Calculated properties

Calculations on Rb2TaSbO6 (Fm-3m) with DD-RSH-CAM with spin-orbit coupling yield a theoretical band-gap energy of 5.14 eV.
Calculations on Cs6Cr7Te10 (Amm2) with HSE06 hybrid DFT yield a theoretical band-gap energy of 1.80 eV.